| compound | symmetry | theory | result |
|---|---|---|---|
| La3Rh4Ge4 | Immm | r2SCAN meta-GGA | average Bader volume of La 21.4 Å³; average Bader volume of Rh 21.3 Å³; average Bader volume of Ge 19.0 Å³ |
| FeRh3Ga2 | P4/mmm | r2SCAN meta-GGA | average Bader volume of Fe 10.2 Å³; average Bader volume of Rh 16.3 Å³; average Bader volume of Ga 10.8 Å³ |
| UNiSb2 | P4/nmm | r2SCAN meta-GGA | average Bader volume of U 21.7 Å³; average Bader volume of Ni 13.8 Å³; average Bader volume of Sb 26.9 Å³ |
| NbV4In | F-43m | r2SCAN meta-GGA | average Bader volume of Nb 17.7 Å³; average Bader volume of V 13.6 Å³; average Bader volume of In 20.1 Å³ |
| La3Pt2In3 | P-62m | r2SCAN meta-GGA | average Bader volume of La 22.3 Å³; average Bader volume of Pt 28.1 Å³; average Bader volume of In 29.5 Å³ |
| Sc3Zn2In4 | C2/m | r2SCAN meta-GGA | average Bader volume of Sc 13.5 Å³; average Bader volume of Zn 19.7 Å³; average Bader volume of In 26.7 Å³ |
| NbSbO4 | Pna21 | r2SCAN meta-GGA | average Bader volume of Nb 9.2 Å³; average Bader volume of Sb 18.8 Å³; average Bader volume of O 13.5 Å³ |
| Y2GeO4(CO3) | P-1 | r2SCAN meta-GGA | average Bader volume of Y 12.3 Å³; average Bader volume of Ge 7.8 Å³; average Bader volume of C 2.9 Å³; average Bader volume of O 13.7 Å³ |
| BaLa2Ag | P4mm | r2SCAN meta-GGA | average Bader volume of Ba 35.8 Å³; average Bader volume of La 40.1 Å³; average Bader volume of Ag 35.2 Å³ |
| VOSe | P3m1 | r2SCAN+rVV10 | average Bader volume of V 8.8 Å³; average Bader volume of O 13.9 Å³; average Bader volume of Se 24.0 Å³ |
| LaY2Pt2 | P4/mbm | r2SCAN meta-GGA | average Bader volume of La 27.2 Å³; average Bader volume of Y 16.4 Å³; average Bader volume of Pt 31.6 Å³ |
| Ba4CuAu | P2_1/c | r2SCAN meta-GGA | average Bader volume of Ba 46.2 Å³; average Bader volume of Cu 50.8 Å³; average Bader volume of Au 56.1 Å³ |
| SrCuAgAs2 | P4/nmm | r2SCAN meta-GGA | average Bader volume of Sr 18.9 Å³; average Bader volume of Cu 14.8 Å³; average Bader volume of Ag 20.9 Å³; average Bader volume of As 24.0 Å³ |
| LaNiIn | C2/m | r2SCAN meta-GGA | average Bader volume of La 23.8 Å³; average Bader volume of Ni 18.2 Å³; average Bader volume of In 26.6 Å³ |
| C15H8Co2MoO8 | P-1 | r2SCAN+rVV10 | average Bader volume of Co 10.5 Å³; average Bader volume of Mo 13.0 Å³; average Bader volume of H 6.4 Å³; average Bader volume of C 10.2 Å³; average Bader volume of O 19.2 Å³ |
| Y2TiPt3Al4 | P-4m2 | r2SCAN meta-GGA | average Bader volume of Y 15.8 Å³; average Bader volume of Ti 13.1 Å³; average Bader volume of Pt 34.4 Å³; average Bader volume of Al 9.7 Å³ |